{"formula": "gaseous [GaCl2(OH)]2", "xc": "PBE0-D3(BJ)", "Ga-Cl bond distance, center to ligand [Å]": 2.117, "Ga-O bond distance, center to ligand [Å]": 1.922, "intrinsic atomic orbital (IAO) charge of the central Ga atom [e]": 0.97, "Q_Bader of the central Ga [e]": 1.79, "M···M distance (M = central atom) [Å]": 2.899}
{"formula": "gaseous GaCl2(OtBu)⁺", "case": "doublet, cation of: (tert-butoxo)dichlorogallium", "xc": "ωB97X-D3(BJ)", "gallium–chlorine distance (centre to ligand) [Å]": 2.068, "d(Ga–O) [Å]": 1.911, "Cl–Ga–Cl angle [deg]": 139, "min ∠Cl-Ga-O [deg]": 110, "largest angle subtended at Ga by Cl and O [deg]": 112}
{"formula": "gaseous GaCl3(py)⁻", "case": "doublet, anion of: trichloro(pyridine)gallium", "xc": "ωB97X-D3(BJ)", "gallium–chlorine distance (centre to ligand) [Å]": 2.199, "d(Ga–N) [Å]": 1.904, "smallest angle between two Ga–Cl bonds at the same Ga atom [deg]": 109, "maximum bond angle θ(Cl-Ga-Cl) [deg]": 111, "min ∠Cl-Ga-N [deg]": 108, "largest angle subtended at Ga by Cl and N [deg]": 111}
{"formula": "gaseous GaCl2(SMe)⁺", "case": "doublet, cation of: dichloro(methanethiolato)gallium", "xc": "ωB97X-D3(BJ)", "gallium–chlorine distance (centre to ligand) [Å]": 2.066, "d(Ga–S) [Å]": 2.354, "Cl–Ga–Cl angle [deg]": 138, "Cl–Ga–S interatomic angle [deg]": 111}
{"formula": "gaseous GaCl2(hfac)", "case": "hfac: hexafluoroacetylacetonato", "xc": "PBE0-D3(BJ)", "Ga-Cl bond distance, center to ligand [Å]": 2.112, "Ga-O bond distance, center to ligand [Å]": 1.916, "intrinsic atomic orbital (IAO) charge of the central Ga atom [e]": 0.98, "Q_Bader of the central Ga [e]": 1.80}
{"formula": "gaseous GaCl(NH2)2⁻", "case": "doublet, anion of: diamidochlorogallium", "xc": "ωB97X-D3(BJ)", "d(Ga–Cl) [Å]": 2.332, "gallium–nitrogen distance (centre to ligand) [Å]": 1.920, "min ∠Cl-Ga-N [deg]": 102, "largest angle subtended at Ga by Cl and N [deg]": 111, "N–Ga–N angle [deg]": 108}
{"formula": "gaseous GaCl2(NEtMe)⁻", "case": "doublet, anion of: dichloro(ethylmethylamido)gallium", "xc": "ωB97X-D3(BJ)", "gallium–chlorine distance (centre to ligand) [Å]": 2.279, "d(Ga–N) [Å]": 1.902, "Cl–Ga–Cl angle [deg]": 109, "min ∠Cl-Ga-N [deg]": 105, "largest angle subtended at Ga by Cl and N [deg]": 106}
{"formula": "gaseous GaCl3(AsH3)", "case": "name: (arsine)trichlorogallium", "xc": "ωB97X-D3(BJ)", "gallium–chlorine distance (centre to ligand) [Å]": 2.148, "d(Ga–As) [Å]": 2.535, "As–Ga–Cl interatomic angle [deg]": 100, "Cl–Ga–Cl angle [deg]": 117}
{"formula": "gaseous GaCl2(StBu)", "xc": "PBE0-D3(BJ)", "Ga-Cl bond distance, center to ligand [Å]": 2.122, "Ga-S bond distance, center to ligand [Å]": 2.155, "intrinsic atomic orbital (IAO) charge of the central Ga atom [e]": 0.69, "Q_Bader of the central Ga [e]": 1.47}
{"formula": "gaseous GaCl2(OMe)⁺", "case": "doublet, cation of: dichloro(methoxo)gallium", "xc": "ωB97X-D3(BJ)", "gallium–chlorine distance (centre to ligand) [Å]": 2.053, "d(Ga–O) [Å]": 1.978, "Cl–Ga–Cl angle [deg]": 147, "min ∠Cl-Ga-O [deg]": 106, "largest angle subtended at Ga by Cl and O [deg]": 108}